DFT results

When a freestanding sheet of NbS2 (180°-twisted bilayer, S-on-S stacking) is calculated with PBE+D3(BJ), the work function is 6.09 eV.